Simulation summary

formula; symmetry; case; method; remark; result; experimental value
AcO; R-3m, no. 166; -; r2SCAN+rVV10; the magnetic order is undecided; net spin moment 0.17 μ_B/atom; -
Ac2CuO4; I4/mmm, no. 139; -; r2SCAN meta-GGA; -; heat of formation -2.79 eV per atom; -
TbNi4B; P6/mmm, no. 191; -; r2SCAN meta-GGA; -; "shear modulus of elasticity 84 GPa; E 217 GPa"; -
InAl3Sb4; P3m1, no. 156; -; r2SCAN meta-GGA; -; "density 4.60 g/cm3; cohesive energy per atom 3.16 eV per atom"; -
SrCa3Ti4O12; Pm, no. 6; -; r2SCAN meta-GGA; -; "stabilisation energy of the self-trapped hole relative to the delocalised hole 0.47 eV; hole polaron level above the VBM 1.31 eV"; -
Sn3O2F2; Pbcn, no. 60; -; r2SCAN+rVV10; -; bulk modulus B_0 27 GPa; -
Cs6Ta3Ni3Cu2Zn2As10; P-4m2, no. 115; -; r2SCAN meta-GGA; -; heat of formation -0.47 eV per atom; -
Y2O2Te; Amm2, no. 38; -; r2SCAN meta-GGA; -; mean atomic volume 20.4 Å³/atom; -
VMnP; Pnma, no. 62; -; r2SCAN meta-GGA; -; bulk modulus B_0 180 GPa; -
NaTiS4; C2/c, no. 15; -; r2SCAN+rVV10; -; computed electronic band gap 0.65 eV; -
Na2Sr3(O2)4; C2/m, no. 12; -; HSE06 hybrid DFT; -; heat of formation -1.64 eV per atom; -
GaAlS3; P31c, no. 159; -; r2SCAN+rVV10; -; interlayer sliding barrier 0.35 meV Å⁻²; -
BaMn3Co8Ge3As2; P4/mmm, no. 123; -; r2SCAN meta-GGA; -; mean atomic volume 14.0 Å³/atom; -
SrBi2O6; P-31m; Sn on Bi's site; derived from HSE06, and from the study of a defect (r2SCAN, against HSE06's band edges, with one trapped carrier's self-interaction removed); -; distance from the dopant's acceptor transition level to the nearer of the VBM and CBM 1.31 eV; -
Mn3O4; I41/amd; -; HSE06 hybrid DFT; -; heat of formation -1.97 eV per atom; formation enthalpy -329.5 kcal/mol (298 K, solid-electrolyte EMF)
Sc2Hf3GeSe10; P-1; -; r2SCAN meta-GGA; -; "surface area fraction of the dominant form on the equilibrium crystal shape 75 %; Wulff shape flatness 7.46; elongation of the equilibrium crystal shape 1.02; 5 nm particle formation energy -1.423 eV per atom"; -